First-principles data

compound, space group, system, functional, remark, result, expt.
Mg2BN2Br, "C2/c, no. 15", -, SCAN+rVV10, -, mean atomic volume 15.2 Å3/atom, -
GeTiO4, "Pmc21, no. 26", -, HLE17, -, theoretical electronic band gap 2.67 eV, -
Au2CaSiSTe3, "Cm, no. 8", -, HSE, -, theoretical electronic band gap 1.24 eV, -
Ca2ScBiO6, R-3, -, MACE-MPA-0+D3(BJ) (machine-learned potential), -, B0 135 GPa, -
Ga3InAs4, "R3m, no. 160", -, HSE, -, theoretical direct band gap 0.781 eV, "In0.25Ga0.75As (alloy, F-43m): band gap = 1.18 eV (film, strained on GaAs, optical measurement)"
AlKCs2Cl6, "Fm-3m, no. 225", -, GGA-PBEsol, without LO-TO splitting, highest phonon wavenumber at q = 0 (without LO–TO splitting) 346 cm^-1, -
V2SbS, "R3m, no. 160", -, r²SCAN, -, heat of formation -0.35 eV/atom, -
WLuO4, "P2/c, no. 13", P = 10 GPa, HSEsol, "doubtful: the run may have ended in a false, metastable or unconverged electronic or spin state", DOS within ~0.4 eV of EF 0.217 states/eV per atom, -
Sn3Co2, "P-3m1, no. 164", using the Co2In3 cell parameters, GGA-PBEsol, -, frequency of the lowest Γ-point optical mode (negative values denote imaginary frequencies) 110.1 cm^-1, -
InFeNAs, R3m, -, LDA, doubtful, spin polarization ratio near the Fermi energy -17.68 %, -
Sn2Zr3S5Se5, "P3m1, no. 156", -, rVV10, -, Hill-averaged shear modulus GH 20.79 GPa; VRH Young's modulus 52.33 GPa; c11 112.4 GPa; c12 27.94 GPa; c13 12.82 GPa, -
GaAl2Co2Si, "Imma, no. 74", -, r²SCAN, -, crystallographic density Dx 5.531 g/cc; average nearest-neighbor distance 2.403 Å; lattice parameter a 5.380 Å; lattice parameter b 5.395 Å; c-axis length 11.16 Å; average nearest-neighbor distance at the 9-coordinate Ga site 2.564 Å, -
Ni4LaGe, "Cmmm, no. 65", -, MACE-MPA-0 (machine-learned potential), -, mean atomic volume 14.9 Å3/atom, -
Al3AgLi2Te6, "P31m, no. 157", -, PET-OMAD-S (machine-learned potential), -, B0 42 GPa, -
Xe, "P63/mmc, no. 194", P = 3 GPa, sX-LDA, without LO-TO splitting, highest phonon wavenumber at q = 0 (without LO–TO splitting) 92 cm^-1, -
Li2KBN2, "I4/mmm, no. 139", -, GGA-PBEsol, -, heat of formation -0.79 eV/atom, -
PbMgF6, "R-3, no. 148", -, DD-RSH-CAM, -, theoretical electronic band gap 9.33 eV, -
In4PAs2Sb, R3m, -, r²SCAN, without LO-TO splitting, highest phonon wavenumber at q = 0 (without LO–TO splitting) 309 cm^-1, -
La2RbCsO4, "P-6m2, no. 187", ε_biax = +3% in the (0001) plane, HSE, -, theoretical electronic band gap 4.47 eV, -
Be2SnSiAs4, I-4, -0.8% biaxial strain in the (110) plane, r²SCAN, -, frequency of the lowest Γ-point optical mode (negative values denote imaginary frequencies) 99.84 cm^-1, -
Fe2Gd, "F-43m, no. 216", -, PBEsol+SOC, -, magnetic moment per atom 1.02 μ_B/atom, "Fe2Gd (C15, Fd-3m): saturation moment per atom = 1.12 μB"
PdTe3Se2, P2/m, -, HSE, -, DOS within ~0.4 eV of EF 0.246 states/eV per atom; frequency of the highest optical mode at Γ in the computed cell 215.1 cm^-1, -
V2Rb2Br5Cl, "Amm2, no. 38", -, vdW-DF2, not the ground state, magnetic moment per atom 0.60 μ_B/atom, -
Zr2P2TeSe, "Imm2, no. 44", -, rev-vdW-DF2, -, mean atomic volume 20.8 Å3/atom, -